First-principles data

TaPdF<sub>6</sub> [C2/m, monoclinic] by r2SCAN+rVV10 -> gap slope with pressure -28.5 meV/GPa, calculated gap slope with log volume 0.62 eV, calculated least direct gap slope with log volume 0.48 eV, log moment slope with log volume 0.08, hydrostatic bulk modulus 21.9 GPa